First-principles data

r2SCAN+D3(BJ)-ATM predicts that the (100) face of Sc5SiTe4 (space group I4/m, no. 87) (t_film = 18.2 Å) has a work function of 3.21 eV.
WC predicts that the (010) face of Sr4Ca3Zn2 (space group C2/m, no. 12) (t_film = 8.5 Å) has a work function of 1.24 eV.